DFT results

Ru(MeCp)2 adsorbed on Ru(0001) precovered with 7.5 O per nm² (slab cell with a surface area of 1.59 nm²) was studied in RPBE//rev-vdW-DF2 (remark: the same calculation in rev-vdW-DF2 missed its lab check on clean surfaces), where its adsorption energy (negative if bound) equals 0.49 eV and its change in adsorption energy from the clean surface (positive if weaker) equals 0.00 eV.

aniline adsorbed on GaN(10-10), with one F on each top Ga and one H on each top N (coverage 1.01 per nm², intact) was studied in HSE06-D3//r2SCAN+rVV10 (remark: not checked against measurements), where its adsorption energy (negative if bound) equals -1.01 eV.